Simulation summary

According to r²SCAN+rVV10, the reaction SiH3Cl(g) → SiH3* + Cl* (dissociative adsorption) at the two atoms of one dimer (bare Si and bare Si) on otherwise H-terminated 3C-SiC(001)-(2×1) surface (1.52 nm² cell) has a product-state bond length of the newly formed Si–Si bond of 2.37 Å and a new Cl-Si bond length in the product of 2.07 Å.